Simulation summary

formula	space group	system	theory	remark	segregation energy (on the lowest site in the fault, negative if bound) [eV]
GaN	No. 186	interstitially incorporated hydrogen at the (10-10)-plane IDB* between inversion domains, charge state +1	r2SCAN	not checked against measurements	-0.547